DFT results

Compound  System  Functional  Remark  Relative energy of the parent bulk polymorph, referenced to bulk monoclinic P21/c [meV per cation]
free-standing (010) slab of polar orthorhombic (Pca21) HfO2 with 2 cation layers  polar axis along c, in-plane lattice parameters relaxed, areas refer to the as-cut cell, clean surfaces  r²SCAN+rVV10  not checked against measurements  44.8